Relaxed structures from a DFT study of a Ga vacancy near the interface of pseudomorphic Al0.25Ga0.75N on GaN(0001)

They can include metastable forms and reference structures, such as a clean host or a free molecule. Learned potentials proposed many of the starting structures, and made any amorphous part.

A periodic cell (Al20Ga139N160, charge -2, net moment 1 μB), relaxed in r2SCAN:
319
Lattice="12.7344 0 0 0 11.0283 0 0 0 25.7721" pbc="T T T"
N 0.001 1.84 0.704
N 3.186 1.839 0.654
N 6.369 1.841 0.707
N 9.55 1.838 0.663
N 1.59 4.598 0.702
N 4.78 4.595 0.706
N 7.958 4.593 0.714
N 11.143 4.594 0.709
N 0 7.35 0.66
N 3.184 7.353 0.705
N 6.368 7.352 0.666
N 9.551 7.353 0.713
N 1.594 10.107 0.699
N 4.776 10.107 0.699
N 7.961 10.108 0.711
N 11.138 10.107 0.701
Ga 1.604 0.919 1.348
Ga 4.768 0.921 1.346
Ga 11.139 0.919 1.341
Ga 3.183 3.67 1.347
Ga 0.001 9.185 1.345
Ga 6.364 9.185 1.349
Ga 7.963 0.923 1.351
Ga 0.004 3.677 1.354
Ga 6.364 3.674 1.365
Ga 9.553 3.668 1.351
Ga 1.588 6.439 1.352
Ga 4.778 6.436 1.352
Ga 7.953 6.435 1.35
Ga 11.152 6.436 1.351
Ga 3.184 9.192 1.358
Ga 9.552 9.191 1.361
N 1.602 0.917 3.28
N 4.778 0.914 3.276
N 7.963 0.919 3.297
N 11.142 0.914 3.282
N 0.006 3.679 3.29
N 3.18 3.685 3.276
N 6.365 3.673 3.306
N 9.554 3.67 3.3
N 1.59 6.442 3.297
N 4.777 6.435 3.296
N 7.957 6.43 3.299
N 11.146 6.43 3.297
N 3.192 9.192 3.283
N 6.37 9.187 3.295
N 9.549 9.187 3.304
N 12.724 9.187 3.275
Ga 0.029 1.822 3.92
Ga 9.56 1.829 3.949
Ga 1.6 4.598 3.942
Ga 7.958 4.588 3.945
Ga 11.153 4.589 3.946
Ga 9.553 7.347 3.942
Ga 6.364 7.352 3.947
Ga 4.768 10.115 3.943
Ga 7.957 10.109 3.944
Ga 11.152 10.106 3.941
Ga 3.181 1.838 3.991
Ga 6.354 1.829 3.954
Ga 4.764 4.592 3.955
Ga 0.003 7.365 3.957
Ga 3.183 7.368 3.955
Ga 1.592 10.114 3.988
N 3.31 1.93 5.838
N 12.545 1.947 5.814
N 1.573 9.966 5.836
N 6.392 1.828 5.898
N 9.553 1.826 5.899
N 1.601 4.611 5.891
N 4.798 4.627 5.898
N 7.965 4.59 5.896
N 11.141 4.59 5.897
N 3.204 7.347 5.899
N 9.547 7.345 5.894
N 12.712 7.327 5.9
N 6.379 7.362 5.896
N 4.779 10.111 5.889
N 7.961 10.103 5.895
N 11.133 10.095 5.891
Ga 4.719 0.933 6.519
Ga 7.958 0.913 6.533
Ga 3.188 3.647 6.52
Ga 6.357 3.665 6.521
Ga 9.557 3.664 6.529
Ga 1.6 6.45 6.521
Ga 4.78 6.442 6.532
Ga 7.956 6.429 6.529
Ga 11.141 6.426 6.534
Ga 0.032 9.207 6.523
Ga 3.141 9.237 6.517
Ga 6.355 9.201 6.529
Ga 9.552 9.184 6.531
Ga 11.15 0.883 6.552
Ga 0.034 3.692 6.55
N 4.777 0.921 8.486
N 7.958 0.918 8.492
N 11.133 0.916 8.496
N 3.188 3.69 8.488
N 6.368 3.676 8.488
N 9.549 3.674 8.489
N 12.731 3.687 8.497
N 1.591 6.436 8.486
N 4.779 6.438 8.493
N 7.957 6.432 8.488
N 11.135 6.43 8.492
N 3.183 9.19 8.488
N 6.365 9.194 8.489
N 9.547 9.189 8.492
N 12.724 9.182 8.489
N 1.576 0.929 8.658
Ga 0.027 1.823 9.103
Ga 3.143 1.824 9.07
Ga 6.354 1.833 9.11
Ga 9.551 1.834 9.118
Ga 1.6 4.594 9.115
Ga 4.769 4.595 9.111
Ga 7.957 4.592 9.114
Ga 11.143 4.593 9.12
Ga 0.001 7.358 9.11
Ga 3.181 7.364 9.108
Ga 6.364 7.357 9.114
Ga 9.55 7.351 9.118
Ga 4.761 10.119 9.108
Ga 7.954 10.111 9.117
Ga 11.153 10.108 9.119
Ga 1.585 10.153 9.073
N 6.37 1.837 11.079
N 9.543 1.839 11.079
N 3.204 1.854 11.087
N 12.704 1.853 11.105
N 1.592 4.599 11.084
N 4.777 4.602 11.08
N 7.96 4.598 11.079
N 11.133 4.601 11.084
N 3.185 7.347 11.079
N 12.729 7.348 11.076
N 6.369 7.356 11.076
N 9.547 7.352 11.082
N 1.586 10.086 11.093
N 4.777 10.112 11.08
N 7.955 10.111 11.082
N 11.14 10.111 11.086
Ga 1.592 0.922 11.64
Ga 4.768 0.926 11.703
Ga 7.956 0.922 11.708
Ga 11.138 0.924 11.713
Ga 3.185 3.672 11.704
Ga 6.364 3.675 11.694
Ga 9.549 3.674 11.709
Ga 12.73 3.678 11.701
Ga 1.589 6.435 11.704
Ga 4.775 6.436 11.704
Ga 7.955 6.435 11.708
Ga 11.142 6.436 11.708
Ga 0.004 9.188 11.706
Ga 3.176 9.192 11.692
Ga 6.361 9.193 11.706
Ga 9.55 9.193 11.698
N 1.621 0.939 13.655
N 4.747 0.936 13.679
N 7.988 0.938 13.678
N 11.104 0.935 13.685
N 3.182 3.648 13.68
N 9.548 3.641 13.678
N 6.366 3.677 13.652
N 12.732 3.684 13.66
N 1.559 6.455 13.677
N 4.806 6.453 13.676
N 7.926 6.451 13.677
N 11.17 6.453 13.678
N 3.186 9.189 13.655
N 6.367 9.155 13.677
N 9.547 9.19 13.654
N 12.727 9.153 13.681
Ga 0.005 1.836 14.267
Al 3.177 1.837 14.254
Ga 6.364 1.838 14.282
Al 9.549 1.838 14.274
Ga 1.591 4.599 14.282
Ga 4.773 4.597 14.281
Ga 7.956 4.595 14.283
Ga 11.141 4.596 14.284
Ga 3.182 7.355 14.28
Al 6.365 7.354 14.27
Ga 9.549 7.353 14.283
Al 12.733 7.354 14.271
Ga 1.59 10.118 14.265
Ga 4.773 10.111 14.28
Ga 7.957 10.111 14.283
Ga 11.14 10.109 14.284
N 3.182 1.839 16.162
N 9.548 1.84 16.172
N 6.366 1.876 16.246
N 12.733 1.875 16.239
N 1.559 4.579 16.247
N 4.806 4.579 16.245
N 7.926 4.579 16.246
N 11.17 4.579 16.247
N 3.183 7.388 16.245
N 6.366 7.353 16.17
N 9.549 7.389 16.246
N 12.732 7.352 16.171
N 1.621 10.093 16.238
N 4.744 10.092 16.246
N 7.988 10.092 16.246
N 11.109 10.091 16.248
Ga 1.596 0.923 16.835
Ga 4.766 0.924 16.838
Ga 7.963 0.924 16.844
Ga 11.137 0.924 16.839
Ga 3.182 3.668 16.838
Al 6.365 3.677 16.84
Ga 9.549 3.671 16.845
Al 12.733 3.676 16.835
Ga 1.585 6.437 16.843
Ga 4.779 6.438 16.842
Ga 7.951 6.438 16.844
Ga 11.147 6.438 16.844
Ga 0 9.185 16.838
Al 3.181 9.192 16.834
Ga 6.365 9.185 16.843
Al 9.549 9.191 16.841
N 6.366 3.677 18.733
N 12.732 3.677 18.731
N 3.182 9.191 18.73
N 9.549 9.19 18.734
N 1.624 0.939 18.798
N 4.741 0.939 18.8
N 7.991 0.939 18.804
N 11.108 0.939 18.801
N 3.183 3.638 18.8
N 9.549 3.639 18.804
N 1.557 6.453 18.802
N 4.808 6.453 18.802
N 7.925 6.453 18.803
N 11.174 6.453 18.804
N -0.001 9.153 18.8
N 6.366 9.152 18.803
Ga -0.001 1.845 19.403
Al 3.182 1.839 19.402
Ga 6.366 1.845 19.406
Al 9.55 1.839 19.405
Ga 1.585 4.592 19.404
Ga 4.779 4.592 19.405
Ga 7.952 4.593 19.408
Ga 11.148 4.592 19.406
Al -0.001 7.353 19.404
Ga 3.183 7.36 19.404
Al 6.366 7.353 19.406
Ga 9.55 7.359 19.408
Ga 1.596 10.107 19.403
Ga 4.768 10.107 19.404
Ga 7.963 10.107 19.407
Ga 11.136 10.107 19.405
N 3.183 1.839 21.29
N 9.55 1.839 21.293
N -0.001 7.352 21.291
N 6.367 7.352 21.294
N -0.001 1.877 21.36
N 6.367 1.877 21.362
N 1.558 4.576 21.36
N 4.808 4.577 21.362
N 7.925 4.577 21.364
N 11.175 4.577 21.363
N 3.184 7.391 21.36
N 9.55 7.39 21.364
N 1.624 10.091 21.359
N 4.742 10.09 21.36
N 7.991 10.091 21.363
N 11.108 10.09 21.362
Ga 1.598 0.923 21.969
Ga 4.768 0.923 21.97
Ga 7.965 0.923 21.973
Ga 11.136 0.923 21.971
Al -0.001 3.676 21.971
Ga 3.183 3.669 21.97
Al 6.367 3.677 21.973
Ga 9.55 3.669 21.974
Ga 1.585 6.438 21.969
Ga 4.781 6.438 21.972
Ga 7.952 6.437 21.975
Ga 11.149 6.437 21.973
Ga 0 9.183 21.97
Al 3.183 9.191 21.969
Ga 6.367 9.183 21.972
Al 9.55 9.19 21.972
N 1.627 0.94 23.918
N 4.741 0.94 23.919
N 7.994 0.939 23.923
N 11.107 0.94 23.921
N 3.184 3.637 23.92
N 9.55 3.636 23.925
N -0.001 3.677 23.858
N 6.368 3.676 23.86
N 1.557 6.455 23.919
N 4.811 6.454 23.922
N 7.924 6.452 23.927
N 11.177 6.453 23.924
N -0.001 9.149 23.92
N 6.368 9.149 23.922
N 3.184 9.19 23.855
N 9.549 9.189 23.86
Ga 0.002 1.843 24.535
Al 3.184 1.839 24.541
Ga 6.367 1.843 24.537
Al 9.55 1.838 24.545
Ga 1.588 4.595 24.534
Ga 4.78 4.593 24.537
Ga 7.954 4.591 24.541
Ga 11.147 4.593 24.538
Al 0.001 7.352 24.543
Ga 3.183 7.357 24.536
Al 6.366 7.352 24.547
Ga 9.551 7.357 24.54
Ga 1.596 10.107 24.533
Ga 4.771 10.107 24.533
Ga 7.963 10.107 24.539
Ga 11.138 10.106 24.533

A periodic cell (Al20Ga139N160, charge -1), relaxed in r2SCAN:
319
Lattice="12.7344 0 0 0 11.0283 0 0 0 25.7721" pbc="T T T"
N 9.547 1.852 0.649
N 3.179 1.842 0.666
N 6.371 1.845 0.717
N 0.003 1.853 0.689
N 1.591 4.605 0.698
N 4.777 4.602 0.707
N 7.95 4.603 0.704
N 11.144 4.613 0.691
N 0.006 7.359 0.653
N 3.182 7.362 0.707
N 6.366 7.361 0.667
N 9.545 7.361 0.704
N 1.593 10.124 0.707
N 4.774 10.113 0.704
N 7.96 10.123 0.718
N 11.139 10.095 0.676
Ga 4.766 0.925 1.344
Ga 7.973 0.938 1.347
Ga 11.142 0.909 1.271
Ga 3.18 3.677 1.342
Ga 9.555 3.691 1.315
Ga 12.732 3.692 1.332
Ga 1.587 6.443 1.344
Ga 4.775 6.443 1.346
Ga 7.951 6.442 1.339
Ga 11.152 6.454 1.33
Ga 0.005 9.19 1.335
Ga 6.363 9.193 1.344
Ga 9.552 9.196 1.344
Ga 1.589 0.934 1.363
Ga 6.361 3.684 1.355
Ga 3.18 9.2 1.358
N 11.139 0.873 3.19
N 1.556 0.95 3.321
N 4.779 0.919 3.281
N 7.997 0.948 3.328
N 3.177 3.689 3.275
N 6.363 3.68 3.304
N 9.562 3.703 3.262
N 12.718 3.699 3.274
N 1.589 6.44 3.294
N 4.775 6.442 3.294
N 7.956 6.434 3.294
N 11.145 6.466 3.276
N -0.001 9.193 3.27
N 3.185 9.204 3.289
N 6.375 9.198 3.299
N 9.546 9.193 3.296
Ga 6.359 1.84 3.93
Ga 12.664 1.845 3.874
Ga 9.637 1.86 3.857
Ga 1.589 4.592 3.927
Ga 4.759 4.597 3.949
Ga 7.962 4.59 3.924
Ga 11.146 4.641 3.928
Ga 0.009 7.373 3.944
Ga 3.179 7.371 3.948
Ga 6.364 7.354 3.934
Ga 9.549 7.357 3.929
Ga 4.766 10.118 3.937
Ga 7.966 10.12 3.921
Ga 11.155 10.098 3.911
Ga 3.172 1.848 3.988
Ga 1.585 10.129 4
N 10.247 2.071 5.722
N 11.931 2.1 5.702
N 3.309 1.922 5.834
N 6.417 1.842 5.886
N 1.558 4.554 5.883
N 4.793 4.615 5.897
N 7.984 4.561 5.886
N 11.134 4.752 5.876
N 0.004 7.333 5.89
N 3.196 7.328 5.896
N 6.38 7.341 5.889
N 9.525 7.364 5.886
N 1.583 10.004 5.853
N 11.148 10.019 5.877
N 4.786 10.1 5.89
N 7.971 10.096 5.889
Ga 4.676 0.913 6.525
Ga 3.173 3.632 6.522
Ga 6.361 3.678 6.527
Ga 12.653 3.743 6.527
Ga 9.633 3.76 6.519
Ga 1.594 6.416 6.514
Ga 4.772 6.429 6.53
Ga 7.961 6.416 6.524
Ga 11.143 6.514 6.544
Ga 0.08 9.171 6.526
Ga 3.132 9.223 6.516
Ga 6.335 9.157 6.532
Ga 9.549 9.163 6.547
Ga 7.739 0.775 6.631
Ga 11.25 0.67 6.698
N 4.783 0.911 8.483
N 7.964 0.909 8.502
N 3.185 3.68 8.485
N 6.368 3.67 8.486
N 9.556 3.666 8.47
N 12.713 3.672 8.475
N 1.59 6.42 8.479
N 4.78 6.431 8.489
N 7.96 6.421 8.482
N 11.136 6.439 8.501
N 3.185 9.181 8.486
N 6.373 9.186 8.487
N 9.55 9.18 8.502
N 12.73 9.17 8.494
N 1.572 0.923 8.627
N 11.144 0.872 8.564
Ga 0.044 1.824 9.13
Ga 3.136 1.815 9.073
Ga 6.336 1.844 9.135
Ga 9.566 1.839 9.122
Ga 1.593 4.58 9.106
Ga 4.762 4.591 9.114
Ga 7.959 4.584 9.116
Ga 11.145 4.599 9.129
Ga 0.012 7.347 9.124
Ga 6.364 7.342 9.119
Ga 9.546 7.337 9.135
Ga 3.178 7.353 9.108
Ga 4.76 10.106 9.115
Ga 1.589 10.151 9.08
Ga 7.961 10.079 9.15
Ga 11.161 10.056 9.179
N 3.203 1.843 11.081
N 6.371 1.83 11.082
N 9.544 1.832 11.071
N 12.708 1.847 11.112
N 1.589 4.588 11.074
N 4.777 4.594 11.077
N 7.962 4.589 11.075
N 11.133 4.596 11.083
N 3.184 7.339 11.075
N 6.37 7.348 11.075
N 9.545 7.344 11.089
N 12.733 7.34 11.082
N 1.587 10.083 11.093
N 4.779 10.104 11.079
N 7.957 10.105 11.093
N 11.142 10.093 11.118
Ga 1.595 0.914 11.661
Ga 4.765 0.917 11.711
Ga 7.958 0.918 11.72
Ga 11.14 0.917 11.725
Ga 3.183 3.664 11.705
Ga 6.363 3.673 11.701
Ga 9.55 3.669 11.717
Ga 12.731 3.674 11.711
Ga 1.592 6.423 11.709
Ga 4.773 6.429 11.709
Ga 7.953 6.426 11.717
Ga 11.144 6.431 11.719
Ga 0.015 9.176 11.728
Ga 3.176 9.183 11.696
Ga 6.358 9.183 11.718
Ga 9.548 9.179 11.725
N 1.622 0.934 13.66
N 4.747 0.931 13.679
N 7.989 0.934 13.679
N 11.104 0.931 13.687
N 3.182 3.642 13.676
N 9.548 3.635 13.678
N 6.366 3.672 13.651
N 12.732 3.68 13.662
N 1.56 6.448 13.676
N 4.807 6.448 13.674
N 7.926 6.445 13.678
N 11.17 6.448 13.681
N 6.367 9.15 13.679
N 12.731 9.147 13.691
N 3.187 9.184 13.654
N 9.545 9.184 13.668
Ga 0.005 1.833 14.276
Al 3.178 1.834 14.262
Ga 6.363 1.835 14.289
Al 9.549 1.834 14.282
Ga 1.593 4.593 14.289
Ga 4.772 4.592 14.285
Ga 7.956 4.589 14.29
Ga 11.141 4.592 14.292
Al 0.001 7.347 14.279
Al 6.365 7.348 14.277
Ga 9.548 7.346 14.295
Ga 3.183 7.35 14.286
Ga 1.594 10.112 14.277
Ga 4.772 10.105 14.287
Ga 7.955 10.106 14.294
Ga 11.142 10.104 14.293
N 3.183 1.837 16.164
N 9.548 1.838 16.176
N -0.001 1.872 16.242
N 6.366 1.873 16.247
N 1.56 4.576 16.248
N 4.806 4.576 16.245
N 7.926 4.575 16.247
N 11.17 4.576 16.25
N -0.001 7.348 16.174
N 3.183 7.386 16.246
N 6.366 7.351 16.172
N 1.623 10.091 16.242
N 4.744 10.09 16.247
N 9.548 7.386 16.251
N 7.987 10.091 16.25
N 11.109 10.089 16.251
Ga 1.597 0.922 16.84
Ga 4.766 0.922 16.843
Ga 11.137 0.922 16.845
Al -0.001 3.674 16.84
Ga 3.183 3.666 16.843
Al 6.365 3.675 16.844
Ga 1.586 6.435 16.847
Ga 4.779 6.435 16.847
Ga 7.95 6.435 16.849
Ga 11.148 6.435 16.849
Ga 0.001 9.183 16.844
Al 3.182 9.19 16.84
Ga 6.364 9.182 16.849
Al 9.549 9.189 16.846
Ga 7.962 0.922 16.85
Ga 9.548 3.668 16.85
N -0.001 3.677 18.733
N 6.365 3.677 18.735
N 3.183 9.191 18.733
N 9.548 9.191 18.736
N 1.625 0.94 18.8
N 4.741 0.939 18.802
N 7.99 0.939 18.806
N 11.108 0.939 18.804
N 3.184 3.638 18.802
N 9.548 3.639 18.806
N 1.559 6.453 18.804
N 4.808 6.453 18.804
N 7.923 6.453 18.806
N 11.174 6.454 18.805
N 0 9.153 18.802
N 6.365 9.152 18.805
Ga 0 1.845 19.404
Al 3.183 1.839 19.405
Ga 6.364 1.846 19.409
Al 9.55 1.839 19.407
Ga 1.586 4.592 19.405
Ga 4.779 4.593 19.408
Ga 7.95 4.593 19.409
Ga 11.148 4.593 19.406
Al 0 7.354 19.404
Ga 3.183 7.361 19.407
Al 6.365 7.354 19.409
Ga 9.549 7.359 19.408
Ga 1.598 10.108 19.404
Ga 4.768 10.108 19.408
Ga 7.962 10.107 19.408
Ga 11.136 10.107 19.406
N 3.185 1.841 21.292
N 9.549 1.841 21.294
N 0 7.355 21.29
N 6.365 7.356 21.296
N 0 1.879 21.361
N 6.365 1.88 21.364
N 1.56 4.579 21.361
N 4.807 4.58 21.365
N 7.923 4.58 21.365
N 11.174 4.58 21.362
N 3.184 7.394 21.363
N 9.548 7.393 21.363
N 1.626 10.094 21.359
N 4.742 10.094 21.366
N 7.989 10.094 21.363
N 11.108 10.092 21.363
Ga 1.6 0.926 21.966
Ga 4.767 0.927 21.974
Ga 7.963 0.926 21.969
Ga 11.136 0.926 21.966
Al 0 3.681 21.965
Ga 3.183 3.671 21.971
Al 6.365 3.679 21.972
Ga 9.549 3.673 21.967
Ga 1.586 6.44 21.967
Ga 4.78 6.441 21.972
Ga 7.95 6.441 21.971
Ga 11.149 6.443 21.966
Ga 0.003 9.186 21.964
Al 3.183 9.194 21.971
Ga 6.366 9.186 21.973
Al 9.547 9.193 21.967
N 1.629 0.945 23.916
N 4.74 0.945 23.927
N 7.991 0.944 23.922
N 11.107 0.944 23.919
N 3.184 3.639 23.923
N 9.548 3.645 23.919
N 0 3.685 23.852
N 6.365 3.679 23.862
N 1.558 6.459 23.917
N 4.81 6.459 23.925
N 7.92 6.459 23.924
N 11.177 6.464 23.918
N 0.005 9.155 23.914
N 3.183 9.196 23.86
N 6.367 9.156 23.927
N 9.543 9.194 23.855
Al 3.181 1.842 24.545
Ga 6.367 1.847 24.538
Al 9.548 1.846 24.528
Ga 0.006 1.851 24.519
Ga 1.589 4.601 24.527
Ga 4.778 4.599 24.534
Ga 7.95 4.599 24.529
Ga 11.147 4.603 24.519
Al 0.004 7.358 24.534
Ga 3.182 7.363 24.534
Al 6.365 7.358 24.543
Ga 9.548 7.362 24.528
Ga 1.597 10.117 24.534
Ga 4.77 10.112 24.534
Ga 7.961 10.115 24.535
Ga 11.139 10.103 24.51

A periodic cell (Al20Ga139N160, charge -1), relaxed in r2SCAN:
319
Lattice="12.7344 0 0 0 11.0283 0 0 0 25.7721" pbc="T T T"
N -0.001 1.839 0.705
N 3.183 1.837 0.66
N 6.367 1.839 0.709
N 9.549 1.837 0.664
N 1.59 4.595 0.706
N 4.777 4.593 0.71
N 7.957 4.591 0.714
N 11.143 4.593 0.711
N 0 7.35 0.662
N 3.183 7.352 0.708
N 6.367 7.35 0.667
N 9.55 7.352 0.713
N 1.593 10.108 0.705
N 4.775 10.106 0.702
N 7.96 10.107 0.711
N 11.138 10.106 0.703
Ga 1.596 0.922 1.342
Ga 4.768 0.919 1.339
Ga 7.963 0.921 1.344
Ga 11.138 0.919 1.34
Ga 3.181 3.668 1.342
Ga 9.552 3.667 1.346
Ga 1.586 6.436 1.345
Ga 4.778 6.435 1.345
Ga 7.953 6.434 1.344
Ga 11.149 6.434 1.345
Ga 3.184 9.19 1.349
Ga 6.365 9.183 1.342
Ga 12.732 9.184 1.337
Ga 0.002 3.674 1.353
Ga 6.365 3.674 1.357
Ga 9.551 9.189 1.354
N 1.592 0.918 3.288
N 4.774 0.913 3.281
N 7.959 0.918 3.295
N 11.138 0.913 3.282
N 0.004 3.677 3.292
N 3.179 3.676 3.285
N 6.364 3.672 3.305
N 9.553 3.67 3.298
N 1.59 6.438 3.296
N 4.776 6.432 3.295
N 7.957 6.429 3.296
N 11.145 6.431 3.296
N 3.19 9.19 3.285
N 6.368 9.184 3.294
N 9.548 9.186 3.302
N 12.726 9.187 3.277
Ga 6.358 1.83 3.94
Ga 9.557 1.831 3.943
Ga 1.593 4.595 3.938
Ga 4.767 4.59 3.943
Ga 7.96 4.589 3.938
Ga 11.151 4.589 3.943
Ga 6.365 7.349 3.94
Ga 9.552 7.347 3.937
Ga 0.001 7.361 3.945
Ga 3.183 7.361 3.942
Ga 4.773 10.11 3.934
Ga 7.957 10.107 3.937
Ga 11.145 10.11 3.934
Ga 0.008 1.828 3.96
Ga 3.174 1.829 3.962
Ga 1.59 10.114 3.951
N 3.343 1.922 5.836
N 12.571 1.924 5.839
N 1.59 9.935 5.82
N 6.381 1.832 5.892
N 9.531 1.831 5.894
N 1.595 4.605 5.891
N 4.788 4.612 5.895
N 7.96 4.591 5.893
N 11.138 4.605 5.894
N 3.198 7.346 5.893
N 12.722 7.343 5.895
N 6.373 7.353 5.892
N 9.544 7.351 5.891
N 4.785 10.104 5.887
N 7.957 10.104 5.891
N 11.131 10.104 5.888
Ga 4.754 0.908 6.535
Ga 7.957 0.908 6.535
Ga 11.158 0.91 6.537
Ga 0.019 3.663 6.536
Ga 3.174 3.661 6.532
Ga 6.362 3.668 6.525
Ga 9.557 3.669 6.525
Ga 1.595 6.443 6.523
Ga 4.78 6.436 6.532
Ga 7.958 6.429 6.528
Ga 11.139 6.437 6.533
Ga 0.008 9.216 6.527
Ga 3.175 9.215 6.526
Ga 6.365 9.19 6.529
Ga 9.55 9.189 6.529
N 4.782 0.918 8.489
N 7.957 0.917 8.489
N 11.132 0.919 8.489
N 3.187 3.69 8.486
N 6.367 3.676 8.486
N 9.549 3.677 8.483
N 12.731 3.69 8.491
N 1.591 6.438 8.483
N 4.778 6.437 8.488
N 7.958 6.434 8.485
N 11.137 6.437 8.487
N 3.187 9.19 8.485
N 6.367 9.192 8.486
N 9.548 9.192 8.488
N 12.727 9.19 8.484
N 1.588 0.933 8.668
Ga 0.008 1.837 9.096
Ga 3.171 1.838 9.09
Ga 6.363 1.836 9.118
Ga 9.55 1.838 9.116
Ga 1.593 4.598 9.117
Ga 4.773 4.598 9.116
Ga 7.959 4.595 9.116
Ga 11.141 4.598 9.117
Ga 0 7.359 9.112
Ga 3.182 7.358 9.114
Ga 6.366 7.355 9.117
Ga 9.549 7.354 9.119
Ga 1.589 10.132 9.084
Ga 4.77 10.114 9.118
Ga 7.956 10.111 9.12
Ga 11.146 10.114 9.119
N 6.369 1.838 11.079
N 9.545 1.841 11.074
N 12.714 1.849 11.09
N 3.2 1.852 11.082
N 1.593 4.601 11.079
N 4.776 4.603 11.078
N 7.96 4.599 11.076
N 11.135 4.603 11.078
N 3.185 7.35 11.076
N 6.368 7.356 11.073
N 9.548 7.353 11.079
N 12.731 7.353 11.071
N 1.588 10.098 11.081
N 4.778 10.113 11.08
N 7.955 10.113 11.08
N 11.142 10.113 11.08
Ga 1.591 0.925 11.668
Ga 4.773 0.925 11.71
Ga 7.959 0.923 11.712
Ga 11.138 0.925 11.711
Ga 3.185 3.678 11.709
Ga 6.365 3.678 11.699
Ga 9.549 3.676 11.71
Ga 12.731 3.681 11.699
Ga 1.589 6.438 11.708
Ga 4.776 6.437 11.71
Ga 7.956 6.436 11.711
Ga 11.142 6.438 11.71
Ga 0.001 9.191 11.708
Ga 3.18 9.193 11.696
Ga 6.365 9.192 11.712
Ga 9.55 9.194 11.701
N 1.621 0.94 13.659
N 4.746 0.938 13.677
N 7.988 0.939 13.676
N 11.107 0.938 13.678
N 3.183 3.647 13.676
N 9.549 3.643 13.675
N 6.366 3.679 13.651
N 12.732 3.683 13.653
N 1.559 6.455 13.674
N 4.806 6.454 13.674
N 7.926 6.453 13.675
N 11.171 6.454 13.675
N 3.184 9.192 13.651
N 6.367 9.156 13.676
N 9.548 9.192 13.652
N 12.73 9.156 13.675
Ga 0.002 1.839 14.275
Al 3.179 1.839 14.264
Ga 6.365 1.84 14.286
Al 9.549 1.84 14.275
Ga 1.59 4.599 14.285
Ga 4.774 4.598 14.286
Ga 7.957 4.597 14.286
Ga 11.141 4.598 14.286
Ga 3.182 7.356 14.284
Al 6.366 7.354 14.274
Ga 9.549 7.355 14.286
Al 12.733 7.356 14.273
Ga 1.59 10.117 14.275
Ga 4.774 10.111 14.285
Ga 7.958 10.112 14.287
Ga 11.141 10.111 14.285
N 3.182 1.84 16.164
N 9.549 1.84 16.171
N -0.001 1.876 16.24
N 6.366 1.876 16.246
N 1.559 4.58 16.245
N 4.806 4.579 16.245
N 7.926 4.579 16.245
N 11.171 4.58 16.245
N 3.183 7.389 16.245
N 6.366 7.354 16.17
N 9.549 7.39 16.245
N 12.733 7.354 16.169
N 1.621 10.094 16.24
N 4.744 10.093 16.245
N 7.989 10.093 16.246
N 11.11 10.093 16.245
Ga 1.596 0.924 16.841
Ga 4.767 0.925 16.843
Ga 7.963 0.924 16.847
Ga 11.136 0.925 16.843
Ga 3.182 3.67 16.843
Al 6.366 3.678 16.843
Ga 9.549 3.671 16.847
Al 12.733 3.677 16.839
Ga 1.584 6.438 16.845
Ga 4.78 6.438 16.846
Ga 7.952 6.438 16.847
Ga 11.147 6.439 16.846
Ga 0 9.186 16.843
Al 3.181 9.193 16.839
Ga 6.365 9.185 16.846
Al 9.549 9.192 16.843
N 6.366 3.677 18.735
N 12.733 3.677 18.733
N 3.182 9.191 18.733
N 9.549 9.191 18.735
N 1.624 0.94 18.801
N 4.741 0.939 18.802
N 7.991 0.939 18.805
N 11.108 0.939 18.802
N 3.182 3.639 18.802
N 9.549 3.639 18.805
N 1.557 6.453 18.803
N 4.808 6.454 18.804
N 7.925 6.453 18.805
N 11.174 6.454 18.804
N -0.001 9.153 18.802
N 6.366 9.153 18.804
Ga -0.001 1.846 19.406
Al 3.182 1.839 19.405
Ga 6.366 1.846 19.408
Al 9.55 1.839 19.407
Ga 1.585 4.592 19.407
Ga 4.779 4.593 19.408
Ga 7.952 4.593 19.41
Ga 11.147 4.593 19.408
Al -0.001 7.353 19.406
Ga 3.182 7.36 19.407
Al 6.366 7.353 19.408
Ga 9.55 7.36 19.409
Ga 1.596 10.107 19.406
Ga 4.768 10.107 19.407
Ga 7.963 10.107 19.409
Ga 11.136 10.107 19.407
N 3.183 1.839 21.293
N 9.55 1.839 21.295
N -0.001 7.352 21.294
N 6.367 7.352 21.296
N -0.001 1.877 21.363
N 6.366 1.877 21.365
N 1.558 4.576 21.363
N 4.808 4.576 21.365
N 7.925 4.576 21.366
N 11.174 4.576 21.365
N 3.183 7.39 21.364
N 9.55 7.39 21.366
N 1.624 10.091 21.363
N 4.742 10.09 21.364
N 7.991 10.091 21.365
N 11.108 10.09 21.364
Ga 1.597 0.923 21.97
Ga 4.768 0.923 21.971
Ga 7.965 0.923 21.972
Ga 11.135 0.923 21.971
Al -0.001 3.676 21.971
Ga 3.182 3.669 21.971
Al 6.366 3.676 21.973
Ga 9.55 3.669 21.973
Ga 1.584 6.437 21.97
Ga 4.781 6.437 21.972
Ga 7.951 6.437 21.974
Ga 11.148 6.437 21.972
Ga -0.001 9.183 21.971
Al 3.182 9.19 21.971
Ga 6.366 9.182 21.972
Al 9.549 9.19 21.972
N 1.626 0.939 23.922
N 4.74 0.939 23.923
N 7.993 0.938 23.926
N 11.106 0.939 23.923
N 3.183 3.636 23.924
N 9.55 3.635 23.926
N 6.367 3.676 23.863
N 12.733 3.676 23.861
N 1.556 6.453 23.923
N 4.81 6.453 23.925
N 7.923 6.452 23.928
N 11.176 6.453 23.926
N -0.001 9.149 23.923
N 6.367 9.148 23.925
N 3.183 9.189 23.86
N 9.549 9.188 23.862
Ga -0.001 1.842 24.532
Al 3.182 1.838 24.54
Ga 6.366 1.842 24.534
Al 9.55 1.837 24.542
Ga 1.587 4.593 24.533
Ga 4.779 4.592 24.535
Ga 7.954 4.591 24.537
Ga 11.146 4.592 24.535
Al 0 7.351 24.541
Ga 3.182 7.356 24.533
Al 6.366 7.351 24.544
Ga 9.55 7.356 24.536
Ga 1.595 10.107 24.531
Ga 4.771 10.106 24.53
Ga 7.962 10.106 24.535
Ga 11.137 10.106 24.531
